Relaxed structures from a DFT study of these cases:
- a 2-atom Ta cluster on α-cristobalite SiO2(101) with 2.4 OSiMe3 and 2.4 OH per nm²
- a single Ta adatom on α-cristobalite SiO2(101) with 2.4 OSiMe3 and 2.4 OH per nm²
- a 3-atom Ta cluster on α-cristobalite SiO2(101) with 2.4 OSiMe3 and 2.4 OH per nm²
- a 4-atom Ta cluster on α-cristobalite SiO2(101) with 2.4 OSiMe3 and 2.4 OH per nm²
- a 5-atom Ta cluster on α-cristobalite SiO2(101) with 2.4 OSiMe3 and 2.4 OH per nm²
- a 6-atom Ta cluster on α-cristobalite SiO2(101) with 2.4 OSiMe3 and 2.4 OH per nm²

They can include metastable forms and reference structures, such as a clean host or a free molecule. Learned potentials proposed many of the starting structures, and made any amorphous part.

A slab (C12H48O64Si36Ta4), relaxed in r2SCAN+rVV10 with the first 40 atoms held:
164
Lattice="12.8567 0 0 -2.0524 12.6918 0 0 0 30.6" pbc="T T F"
H 7.08 2.814 2
H 3.353 5.987 2
H -0.375 9.16 2
H 8.755 12.333 2
H 1.73 0.184 2.474
H 10.859 3.357 2.474
H 7.132 6.53 2.474
H 3.405 9.703 2.474
O 5.86 1.102 3.332
O 2.133 4.275 3.332
O 11.262 7.448 3.332
O 7.535 10.621 3.332
Si 6.589 2.542 3.355
Si 2.862 5.715 3.355
Si -0.866 8.888 3.355
Si 8.264 12.061 3.355
Si 2.254 0.294 3.843
O 9.266 0.518 3.774
Si 11.383 3.467 3.843
O 5.539 3.691 3.774
Si 7.656 6.64 3.843
O 1.812 6.864 3.774
Si 3.929 9.813 3.843
O 10.942 10.037 3.774
O 0 2.816 3.898
O 9.129 5.989 3.898
O 5.402 9.162 3.898
O 1.675 12.335 3.898
Si 5.232 0.017 4.345
O 2.383 1.84 4.29
Si 1.505 3.19 4.345
O 11.512 5.013 4.29
Si 10.634 6.363 4.345
O 7.785 8.186 4.29
Si 6.907 9.536 4.345
O 4.058 11.358 4.29
O 7.806 2.577 4.414
O 4.078 5.75 4.414
O 0.351 8.923 4.414
O 9.48 12.096 4.414
Si 9.103 1.722 4.837
Si 5.376 4.892 4.847
Si 1.649 8.069 4.838
O 10.41 2.671 4.866
O 6.682 5.844 4.866
O 2.957 9.016 4.865
Si 10.778 11.236 4.853
O -0.774 12.191 4.865
O 5.281 0.626 5.84
O 1.511 3.805 5.85
O 10.673 6.998 5.828
O 6.943 10.153 5.844
O 8.884 1.123 6.314
O 5.176 4.298 6.335
O 1.434 7.481 6.319
O 10.59 10.643 6.344
O 9.603 5.072 7.232
Si 4.84 0.189 7.33
O 0.482 1.891 7.302
Si 10.249 6.553 7.318
O 5.88 8.23 7.256
Si 6.509 9.716 7.336
O 2.12 11.41 7.254
Si 1.114 3.377 7.359
O 11.094 0.577 7.661
O 7.37 3.761 7.721
O 3.643 6.932 7.666
Si 9.596 1.163 7.759
Si 5.863 4.328 7.797
Si 2.145 7.522 7.764
O -0.106 10.101 7.791
Si -1.613 10.677 7.826
O 3.74 1.233 7.88
O 9.14 7.576 7.893
O 5.399 10.733 7.923
O 0.013 4.378 7.998
O 6.111 0.237 8.322
Si 12.549 0.887 8.299
O 9.682 2.675 8.336
O 2.413 3.442 8.316
Si 8.864 4.065 8.263
O 11.536 6.604 8.284
Si 5.111 7.23 8.271
O 7.768 9.764 8.341
Si 1.393 10.417 8.312
O 5.926 5.84 8.384
O 2.221 9.026 8.359
O -1.545 12.189 8.403
O 8.723 0.246 8.747
O 1.288 6.587 8.747
Si 3.637 2.526 8.841
O 4.996 3.401 8.79
O 10.346 9.762 8.805
Si 5.317 12.061 8.85
Si -0.084 5.743 8.868
Si 9.005 8.866 8.863
O 12.451 1.489 9.8
O 8.874 4.67 9.768
O 5.054 7.838 9.775
O 1.44 11.027 9.812
H 12.059 2.359 9.919
H 8.417 5.502 9.92
H 4.66 8.707 9.9
H 0.916 11.806 10.017
O 3.379 2.019 10.345
H 0.071 8.526 10.305
O -0.302 5.441 10.432
O 8.74 8.345 10.356
O 5.146 11.65 10.393
H 7.571 2.103 10.728
H 11.246 8.249 10.748
H 5.885 1.645 10.98
C -0.587 8.202 11.116
H 3.994 4.92 11.317
H 9.836 0.268 11.382
C 6.882 1.61 11.421
H 0.942 3.717 11.365
H 2.348 6.825 11.366
H 6.443 9.884 11.434
H 7.04 6.022 11.655
Si -0.091 6.513 11.707
Si 5.376 12.557 11.78
Si 3.134 2.659 11.855
H 5.286 3.857 11.875
Si 8.183 8.179 11.896
H -0.48 8.942 11.921
H 0.777 2.072 11.999
C 4.245 4.141 12.042
C 1.335 3.007 12.093
H 8.737 5.727 12.074
H 5.748 8.419 12.12
C 1.698 6.597 12.214
C 6.598 9.1 12.175
C 7.184 12.62 12.231
H 6.875 2.203 12.34
C 7.884 6.38 12.254
H 7.594 11.671 12.576
H 2.05 5.681 12.686
H 9.695 9.924 12.714
H 3.295 11.643 12.747
H 3.033 0.407 12.807
H 10.681 5.819 12.867
H 1.811 7.408 12.944
H 9.379 0.652 13.04
H 4.167 4.583 13.039
H 10.403 8.292 13.047
C 9.49 8.889 13.048
C 3.578 1.331 13.101
H 1.153 3.401 13.097
C 11.741 5.868 13.116
C 4.331 11.741 13.082
H 4.636 1.089 13.165
H 6.601 9.564 13.163
H 7.592 6.265 13.302
H 4.692 10.735 13.3
H 12.062 4.86 13.39
H -0.998 6.509 13.995
H 4.327 12.298 14.023
H 3.226 1.714 14.074
H 9.053 8.915 14.056
Ta 0.641 10.04 14.61
Ta 11.144 10.459 14.578
Ta 12.686 0.083 14.785
Ta 0.134 12.358 14.811

A slab (C12H48O64Si36Ta4), relaxed in r2SCAN+rVV10 with the first 40 atoms held:
164
Lattice="12.8567 0 0 -2.0524 12.6918 0 0 0 30.6" pbc="T T F"
H 7.08 2.814 2
H 3.353 5.987 2
H -0.375 9.16 2
H 8.755 12.333 2
H 1.73 0.184 2.474
H 10.859 3.357 2.474
H 7.132 6.53 2.474
H 3.405 9.703 2.474
O 5.86 1.102 3.332
O 2.133 4.275 3.332
O 11.262 7.448 3.332
O 7.535 10.621 3.332
Si 6.589 2.542 3.355
Si 2.862 5.715 3.355
Si -0.866 8.888 3.355
Si 8.264 12.061 3.355
Si 2.254 0.294 3.843
O 9.266 0.518 3.774
Si 11.383 3.467 3.843
O 5.539 3.691 3.774
Si 7.656 6.64 3.843
O 1.812 6.864 3.774
Si 3.929 9.813 3.843
O 10.942 10.037 3.774
O 0 2.816 3.898
O 9.129 5.989 3.898
O 5.402 9.162 3.898
O 1.675 12.335 3.898
Si 5.232 0.017 4.345
O 2.383 1.84 4.29
Si 1.505 3.19 4.345
O 11.512 5.013 4.29
Si 10.634 6.363 4.345
O 7.785 8.186 4.29
Si 6.907 9.536 4.345
O 4.058 11.358 4.29
O 7.806 2.577 4.414
O 4.078 5.75 4.414
O 0.351 8.923 4.414
O 9.48 12.096 4.414
Si 9.105 1.727 4.826
Si 1.649 8.065 4.846
O 10.413 2.672 4.864
Si 5.375 4.892 4.85
O 6.681 5.843 4.864
O 2.952 9.02 4.868
Si 10.776 11.237 4.854
O -0.769 12.183 4.866
O 5.301 0.607 5.848
O 1.596 3.803 5.835
O 10.674 7.008 5.824
O 6.88 10.136 5.86
O 8.873 1.137 6.298
O 5.166 4.296 6.335
O 1.435 7.482 6.335
O 10.554 10.672 6.352
O 9.395 5.157 7.139
O 0.426 1.891 7.188
Si 4.787 0.242 7.328
Si 1.067 3.372 7.294
Si 10.131 6.592 7.286
O 5.713 8.313 7.326
O 2.028 11.47 7.285
Si 6.408 9.771 7.371
O 11.037 0.62 7.715
Si 9.559 1.254 7.745
O -0.08 4.415 7.74
O 3.686 1.331 7.769
Si 5.781 4.38 7.828
Si 2.034 7.496 7.835
O 9.073 7.683 7.813
O -0.202 10.146 7.844
O 7.271 3.753 7.852
O 3.531 6.916 7.864
Si -1.711 10.732 7.856
O 5.361 10.861 7.961
Si 8.79 4.137 8.245
Si 12.515 0.959 8.271
O 9.675 2.785 8.256
O 11.36 6.54 8.326
Si 1.308 10.438 8.284
O 5.982 0.273 8.409
O 2.252 3.421 8.391
O 5.88 5.904 8.352
Si 5.023 7.288 8.382
O 2.084 9.029 8.401
O 7.673 9.808 8.376
O -1.612 12.245 8.423
O 8.625 0.416 8.734
Si 3.544 2.547 8.831
O 4.846 3.504 8.811
Si -0.23 5.647 8.773
O 1.086 6.589 8.765
O 10.249 9.827 8.838
Si 8.917 8.905 8.865
Si 5.264 12.179 8.897
O 12.496 1.669 9.726
O 8.932 4.778 9.728
H 12.226 2.592 9.803
O 5.082 7.952 9.838
O 1.426 10.994 9.84
H 8.364 5.518 9.964
H 1.22 11.91 10.07
O -0.443 5.014 10.239
O 3.362 1.892 10.286
O 8.681 8.316 10.334
H 8.022 2.467 10.533
H 4.33 7.974 10.513
O 5.208 11.933 10.492
H -0.292 7.993 10.686
H 6.549 6.164 10.903
H 10.836 7.678 10.917
H 10.306 0.908 10.987
H 6.379 2.013 10.976
H 8.087 11.849 11.029
H 6.126 9.738 11.207
C 7.421 1.99 11.306
Ta 2.357 9.423 11.334
H 3.63 4.76 11.386
C -1.037 7.56 11.366
C 9.851 0.082 11.536
Si 7.992 0.242 11.623
H 1.779 6.155 11.607
H 0.851 3.067 11.663
Si -0.572 5.801 11.709
C 7.121 6.384 11.807
Si 7.911 8.072 11.784
Si 3.208 2.346 11.883
H 5.106 3.926 11.861
H 7.833 5.578 12
H 0.963 1.377 12.136
C 4.038 4.01 12.072
C 6.636 9.384 12.104
H 7.504 2.608 12.205
C 1.398 2.367 12.296
H 10.103 4.793 12.257
H -0.988 8.159 12.279
H 10.297 0.064 12.535
C 1.129 5.875 12.468
H 3.882 0.048 12.627
H 6.397 6.378 12.632
H 7.09 10.214 12.647
C 11.089 4.812 12.727
H 5.897 8.819 12.75
H 11.438 3.779 12.81
C 4.083 1.085 12.922
H 5.162 1.237 12.87
Ta 3.107 7.518 12.914
H 1.488 4.967 12.951
H 3.934 4.391 13.094
Ta 4.039 9.931 13.131
H 1.084 6.73 13.21
H 9.812 7.329 13.226
C 9.124 8.173 13.192
H 9.711 9.093 13.16
H 1.236 2.643 13.342
C 5.386 12.447 13.348
H 4.3 12.262 13.438
H 10.989 5.212 13.739
Ta 1.661 9.402 13.781
H 5.943 11.601 13.77
H 7.639 0.597 14.02
H 3.791 1.18 13.971
H 8.551 8.173 14.125

A slab (C12H48O64Si36Ta4), relaxed in r2SCAN+rVV10 with the first 40 atoms held:
164
Lattice="12.8567 0 0 -2.0524 12.6918 0 0 0 30.6" pbc="T T F"
H 7.08 2.814 2
H 3.353 5.987 2
H -0.375 9.16 2
H 8.755 12.333 2
H 1.73 0.184 2.474
H 10.859 3.357 2.474
H 7.132 6.53 2.474
H 3.405 9.703 2.474
O 5.86 1.102 3.332
O 2.133 4.275 3.332
O 11.262 7.448 3.332
O 7.535 10.621 3.332
Si 6.589 2.542 3.355
Si 2.862 5.715 3.355
Si -0.866 8.888 3.355
Si 8.264 12.061 3.355
Si 2.254 0.294 3.843
O 9.266 0.518 3.774
Si 11.383 3.467 3.843
O 5.539 3.691 3.774
Si 7.656 6.64 3.843
O 1.812 6.864 3.774
Si 3.929 9.813 3.843
O 10.942 10.037 3.774
O 0 2.816 3.898
O 9.129 5.989 3.898
O 5.402 9.162 3.898
O 1.675 12.335 3.898
Si 5.232 0.017 4.345
O 2.383 1.84 4.29
Si 1.505 3.19 4.345
O 11.512 5.013 4.29
Si 10.634 6.363 4.345
O 7.785 8.186 4.29
Si 6.907 9.536 4.345
O 4.058 11.358 4.29
O 7.806 2.577 4.414
O 4.078 5.75 4.414
O 0.351 8.923 4.414
O 9.48 12.096 4.414
Si 9.103 1.722 4.838
Si 5.376 4.892 4.848
Si 1.649 8.069 4.838
O 10.41 2.671 4.866
O 6.682 5.844 4.866
O 2.957 9.016 4.865
Si 10.778 11.236 4.853
O -0.774 12.191 4.865
O 5.281 0.625 5.841
O 1.512 3.804 5.85
O 10.676 6.999 5.828
O 6.943 10.153 5.844
O 8.883 1.126 6.315
O 5.175 4.299 6.335
O 1.433 7.481 6.319
O 10.588 10.644 6.345
O 9.597 5.072 7.225
Si 4.835 0.19 7.33
O 0.48 1.891 7.301
Si 10.244 6.552 7.315
O 5.87 8.232 7.252
Si 6.503 9.717 7.335
O 2.112 11.413 7.256
Si 1.111 3.376 7.358
O 11.089 0.579 7.67
O 7.365 3.76 7.728
O 3.637 6.929 7.676
Si 9.592 1.166 7.762
Si 5.859 4.33 7.8
Si 2.14 7.521 7.766
O -0.113 10.099 7.798
Si -1.62 10.677 7.828
O 3.736 1.237 7.876
O 9.134 7.576 7.886
O 5.394 10.735 7.921
O 0.008 4.377 7.994
O 6.104 0.237 8.325
Si 12.547 0.888 8.301
O 9.677 2.677 8.341
O 2.406 3.442 8.32
Si 8.861 4.068 8.263
O 11.526 6.6 8.288
Si 5.107 7.231 8.271
O 7.76 9.76 8.345
Si 1.388 10.417 8.313
O 5.925 5.843 8.383
O 2.217 9.027 8.36
O -1.55 12.188 8.406
O 8.716 0.249 8.748
O 1.279 6.589 8.747
Si 3.632 2.527 8.842
O 4.989 3.405 8.792
O 10.337 9.762 8.805
Si -0.091 5.74 8.867
Si 8.998 8.862 8.862
Si 5.311 12.061 8.85
O 12.456 1.492 9.802
O 8.877 4.684 9.764
O 5.058 7.842 9.775
O 1.438 11.025 9.815
H 12.069 2.364 9.923
H 8.444 5.53 9.906
H 4.667 8.713 9.901
H 0.903 11.796 10.026
O 3.377 2.018 10.346
H 0.059 8.516 10.293
O -0.305 5.434 10.432
O 8.738 8.331 10.352
O 5.142 11.651 10.394
H 7.554 2.103 10.703
H 11.236 8.239 10.744
H 5.873 1.644 10.984
C -0.595 8.196 11.108
H 3.98 4.927 11.31
H 9.836 0.279 11.364
C 6.877 1.615 11.41
H 0.94 3.714 11.365
H 2.343 6.831 11.366
H 6.452 9.895 11.425
H 7.027 6.029 11.66
Si -0.094 6.509 11.704
H 5.282 3.868 11.849
Si 5.378 12.566 11.775
Si 3.135 2.663 11.855
Si 8.181 8.18 11.895
H -0.485 8.94 11.909
H 0.779 2.072 12.009
C 4.243 4.148 12.031
C 1.336 3.009 12.096
H 8.719 5.725 12.091
H 5.747 8.44 12.124
C 1.693 6.6 12.213
C 6.603 9.114 12.171
C 7.188 12.636 12.218
H 6.882 2.217 12.324
C 7.87 6.386 12.262
H 7.602 11.689 12.568
H 2.049 5.685 12.684
H 9.703 9.923 12.698
H 3.071 0.404 12.803
H 3.303 11.665 12.767
H 10.677 5.817 12.864
H 1.801 7.411 12.944
H 9.385 0.673 13.022
H 4.178 4.589 13.029
H 10.404 8.29 13.042
C 9.494 8.89 13.04
C 3.583 1.343 13.108
H 1.156 3.408 13.098
C 11.737 5.87 13.115
C 4.343 11.758 13.09
H 4.646 1.128 13.198
H 6.613 9.585 13.156
H 7.572 6.279 13.309
H 4.7 10.752 13.308
H 12.058 4.864 13.395
H -1.004 6.516 13.991
H 9.059 8.925 14.049
H 4.352 12.319 14.028
H 3.198 1.718 14.072
Ta 11.148 10.464 14.55
Ta 0.644 10.045 14.578
Ta 12.691 0.085 14.764
Ta 0.138 12.359 14.791

A slab (C12H48O64Si36Ta4), relaxed in r2SCAN+rVV10 with the first 40 atoms held:
164
Lattice="12.8567 0 0 -2.0524 12.6918 0 0 0 30.6" pbc="T T F"
H 7.08 2.814 2
H 3.353 5.987 2
H -0.375 9.16 2
H 8.755 12.333 2
H 1.73 0.184 2.474
H 10.859 3.357 2.474
H 7.132 6.53 2.474
H 3.405 9.703 2.474
O 5.86 1.102 3.332
O 2.133 4.275 3.332
O 11.262 7.448 3.332
O 7.535 10.621 3.332
Si 6.589 2.542 3.355
Si 2.862 5.715 3.355
Si -0.866 8.888 3.355
Si 8.264 12.061 3.355
Si 2.254 0.294 3.843
O 9.266 0.518 3.774
Si 11.383 3.467 3.843
O 5.539 3.691 3.774
Si 7.656 6.64 3.843
O 1.812 6.864 3.774
Si 3.929 9.813 3.843
O 10.942 10.037 3.774
O 0 2.816 3.898
O 9.129 5.989 3.898
O 5.402 9.162 3.898
O 1.675 12.335 3.898
Si 5.232 0.017 4.345
O 2.383 1.84 4.29
Si 1.505 3.19 4.345
O 11.512 5.013 4.29
Si 10.634 6.363 4.345
O 7.785 8.186 4.29
Si 6.907 9.536 4.345
O 4.058 11.358 4.29
O 7.806 2.577 4.414
O 4.078 5.75 4.414
O 0.351 8.923 4.414
O 9.48 12.096 4.414
Si 9.104 1.723 4.836
Si 5.376 4.892 4.847
Si 1.648 8.069 4.841
O 10.411 2.671 4.867
O 6.681 5.845 4.866
O 2.957 9.016 4.866
Si 10.778 11.235 4.854
O -0.774 12.191 4.866
O 5.271 0.632 5.839
O 1.532 3.801 5.85
O 10.678 7.008 5.822
O 6.932 10.142 5.852
O 8.885 1.127 6.314
O 5.178 4.295 6.332
O 1.427 7.484 6.325
O 10.586 10.645 6.346
O 9.577 5.087 7.208
Si 4.825 0.199 7.328
O 0.48 1.89 7.293
Si 10.226 6.566 7.303
O 5.84 8.248 7.286
O 2.112 11.416 7.259
Si 1.115 3.374 7.353
Si 6.494 9.724 7.352
O 11.089 0.585 7.678
O 7.362 3.761 7.745
O 3.614 6.924 7.697
Si 9.596 1.183 7.759
Si 5.855 4.332 7.8
Si 2.12 7.523 7.781
O -0.117 10.1 7.8
Si -1.624 10.677 7.831
O 3.719 1.234 7.887
O 0 4.386 7.949
O 9.119 7.596 7.859
O 5.397 10.759 7.938
O 6.096 0.259 8.32
Si 12.551 0.892 8.3
O 9.689 2.696 8.326
O 2.39 3.437 8.343
Si 8.861 4.082 8.26
O 11.505 6.608 8.28
Si 5.086 7.228 8.292
Si 1.382 10.424 8.318
O 5.917 5.845 8.377
O 2.199 9.027 8.38
O 7.751 9.766 8.363
O -1.554 12.19 8.409
O 8.712 0.281 8.751
O 4.981 3.405 8.784
Si -0.117 5.731 8.841
O 1.248 6.595 8.762
O 10.332 9.762 8.808
Si 5.307 12.094 8.85
Si 3.626 2.525 8.858
Si 8.992 8.86 8.866
O 12.472 1.504 9.801
O 8.905 4.694 9.761
O 5.032 7.801 9.808
O 1.423 11.046 9.815
H 12.106 2.386 9.918
H 8.444 5.52 9.936
H 4.57 8.627 9.981
H 1.059 11.924 9.964
O 8.754 8.298 10.346
O 3.402 2.018 10.366
O -0.359 5.372 10.391
H -0.023 8.464 10.371
O 5.134 11.73 10.409
H 7.659 2.19 10.658
H 11.146 8.2 10.82
H 5.973 1.768 10.968
H 4.043 4.933 11.091
C -0.684 8.119 11.17
H 6.51 9.942 11.241
H 9.903 0.382 11.276
C 6.982 1.726 11.381
H 0.987 3.691 11.407
H 2.263 6.144 11.381
H 6.838 6.1 11.428
Si -0.208 6.405 11.697
Si 5.467 12.675 11.739
H 5.324 3.992 11.836
Si 3.224 2.71 11.877
C 4.267 4.255 11.918
Si 8.123 8.157 11.873
H -0.553 8.81 12.011
C 9.337 0.009 12.134
H 0.866 2.076 12.1
H 8.422 5.657 12.106
C 7.613 6.387 12.147
H 5.703 8.623 12.082
C 6.615 9.226 12.056
C 1.415 3.019 12.152
C 1.605 6.487 12.181
H 7.011 2.341 12.285
H 1.879 7.561 12.32
H 7.693 11.729 12.411
H 4.134 4.816 12.849
H 10.563 5.634 12.764
H 3.42 11.853 12.847
H 9.736 9.729 12.886
H 3.39 0.492 12.98
H 9.518 0.696 12.966
H 1.878 5.867 13.05
H 6.671 9.778 12.998
H 1.249 3.451 13.143
C 11.615 5.676 13.053
H 7.153 6.307 13.138
C 9.394 8.715 13.112
C 4.477 11.904 13.131
H 4.889 1.408 13.183
C 3.803 1.491 13.152
H 10.272 8.073 13.163
H 11.94 4.655 13.265
H 4.891 10.887 13.282
H 11.695 6.262 13.972
H 4.585 12.494 14.048
H 3.469 1.806 14.144
H 8.937 8.735 14.105
Ta 2.175 7.736 14.495
Ta 0.992 9.81 14.531
Ta 4.512 8.033 14.841
Ta 3.338 10.11 14.819

A slab (C12H48O64Si36Ta4), relaxed in r2SCAN+rVV10 with the first 40 atoms held:
164
Lattice="12.8567 0 0 -2.0524 12.6918 0 0 0 30.6" pbc="T T F"
H 7.08 2.814 2
H 3.353 5.987 2
H -0.375 9.16 2
H 8.755 12.333 2
H 1.73 0.184 2.474
H 10.859 3.357 2.474
H 7.132 6.53 2.474
H 3.405 9.703 2.474
O 5.86 1.102 3.332
O 2.133 4.275 3.332
O 11.262 7.448 3.332
O 7.535 10.621 3.332
Si 6.589 2.542 3.355
Si 2.862 5.715 3.355
Si -0.866 8.888 3.355
Si 8.264 12.061 3.355
Si 2.254 0.294 3.843
O 9.266 0.518 3.774
Si 11.383 3.467 3.843
O 5.539 3.691 3.774
Si 7.656 6.64 3.843
O 1.812 6.864 3.774
Si 3.929 9.813 3.843
O 10.942 10.037 3.774
O 0 2.816 3.898
O 9.129 5.989 3.898
O 5.402 9.162 3.898
O 1.675 12.335 3.898
Si 5.232 0.017 4.345
O 2.383 1.84 4.29
Si 1.505 3.19 4.345
O 11.512 5.013 4.29
Si 10.634 6.363 4.345
O 7.785 8.186 4.29
Si 6.907 9.536 4.345
O 4.058 11.358 4.29
O 7.806 2.577 4.414
O 4.078 5.75 4.414
O 0.351 8.923 4.414
O 9.48 12.096 4.414
Si 9.105 1.723 4.833
Si 5.377 4.893 4.848
Si 1.648 8.067 4.84
O 10.41 2.673 4.867
O 6.681 5.848 4.865
O 2.956 9.015 4.866
Si 10.78 11.229 4.854
O -0.78 12.194 4.866
O 5.224 0.621 5.845
O 1.582 3.868 5.813
O 10.65 6.998 5.837
O 6.925 10.165 5.84
O 8.896 1.113 6.306
O 5.201 4.299 6.338
O 1.416 7.464 6.314
O 10.616 10.585 6.332
O 0.379 1.999 7.109
Si 1.086 3.447 7.285
O 9.499 5.148 7.257
Si 10.199 6.604 7.337
O 5.79 8.295 7.261
Si 6.448 9.77 7.332
Si 4.787 0.234 7.357
O 2.082 11.452 7.353
O 11.079 0.594 7.729
O 3.598 6.887 7.686
Si 9.583 1.2 7.758
Si 5.829 4.365 7.825
O -0.025 4.475 7.838
Si 2.117 7.53 7.764
Si -1.576 10.703 7.81
O 3.7 1.297 7.906
O 7.329 3.767 7.855
O 9.133 7.672 7.924
O -0.106 10.057 7.883
O 5.365 10.82 7.907
Si 12.593 0.935 8.126
O -1.44 12.286 8.14
O 6.091 0.336 8.303
O 9.71 2.726 8.272
O 2.299 3.441 8.34
Si 8.849 4.095 8.301
O 11.471 6.626 8.328
Si 5.057 7.26 8.27
O 2.26 9.037 8.313
O 7.705 9.817 8.345
O 5.921 5.895 8.364
Si 1.399 10.417 8.407
O 8.696 0.32 8.758
O 4.896 3.493 8.802
Si -0.12 5.752 8.825
O 1.22 6.653 8.774
O 10.305 9.885 8.831
Si 5.278 12.145 8.839
Si 3.564 2.578 8.878
Si 8.957 8.964 8.879
O -0.097 1.533 9.66
O 8.98 4.645 9.817
O 4.999 7.869 9.774
H 12.263 2.31 9.946
H 4.525 8.697 9.907
O 1.481 10.998 9.894
H 8.326 5.27 10.145
O -0.294 5.255 10.347
O 3.298 2.131 10.404
H 7.479 2.144 10.42
H -0.412 8.278 10.439
O 8.763 8.558 10.427
O 5.093 11.765 10.386
H 0.684 11.097 10.515
H 6.768 6.206 10.745
H 10.794 7.723 10.826
H 5.8 1.845 10.877
H 3.55 5.194 10.891
Ta 0.981 0.089 11.181
C 6.83 1.791 11.227
C -1.052 7.838 11.213
H 6.308 9.964 11.238
H 5.066 4.422 11.358
Ta 10.846 10.423 11.41
H 9.688 0.751 11.506
H 0.808 3.547 11.533
Si 7.321 0.062 11.723
C 4.028 4.577 11.657
Si -0.366 6.189 11.734
C 7.261 6.416 11.698
H 1.96 6.998 11.689
Si 7.916 8.158 11.823
Si 3.195 2.925 11.881
H 8.022 5.665 11.924
H 6.951 2.491 12.059
H -1.017 8.512 12.108
C 6.506 9.331 12.102
C 9.12 0.16 12.232
C 1.393 3.057 12.312
H 5.591 8.776 12.324
H 7.554 11.871 12.299
H 0.937 2.062 12.531
H 10.393 5.132 12.463
H 6.483 6.298 12.457
C 1.304 6.569 12.451
H 4.031 5.15 12.587
H 3.161 11.921 12.641
C 11.386 5.257 12.9
H 1.812 5.721 12.902
H 6.723 9.98 12.951
C 4.184 11.996 13.023
Ta 10.17 12.248 13.04
H 11.789 4.259 13.085
H 9.193 0.661 13.203
H 3.632 0.939 13.234
C 4.004 1.97 13.248
H 5.091 1.958 13.209
H 1.273 3.627 13.238
H 1.164 7.332 13.225
H 9.836 7.429 13.233
Ta -0.377 11.276 13.184
C 9.084 8.217 13.263
H 4.525 10.987 13.262
H 9.604 9.188 13.365
H 11.283 5.76 13.864
H 4.161 12.576 13.947
H 3.7 2.416 14.2
H 8.495 8.074 14.176
